SG4 run on TaNb2AsP2 (Imm2) finished: atomic volume = 16.0 Å^3/atom
r²SCAN run on AlCuMg2Se4 (I-42m), +3% biaxial strain parallel to (100) finished: lowest optical-branch frequency at the BZ center (negative for an imaginary mode) = 69.70 1/cm